3C-carborundum (F4̄3m), substitutional Mn impurity at the Si site (Mn_Si), 3C polytype, charge -2, spin 5/2, about Td symmetry, nucleus: C with 4 Si at 1.88 to 1.90 Å, 3.61 Å from the atom with the most spin, mean of 12 alike
functional: HSE06
isotropic ¹³C hyperfine coupling a: 0.10 MHz
axial ¹³C hyperfine coupling b (A∥ = a + 2b): 0.38 MHz
net spin on the atom (in its Voronoi cell): 0.004 electrons
net p spin on the atom (in its PAW sphere): 0.001 electrons

C (Fd-3m), Sn on C's site next to a vacancy of C, charge 0, spin 1, about D3d symmetry, nucleus: C with 4 C at 1.51 to 1.56 Å, 1.51 Å from the atom with the most spin, mean of 12 alike
functional: r2SCAN on HSE06 geometries
remark: in a test radical the isotropic part was over 25% off the all-electron value
isotropic ¹³C hyperfine coupling a: -4.03 MHz
axial ¹³C hyperfine coupling b (A∥ = a + 2b): 0.72 MHz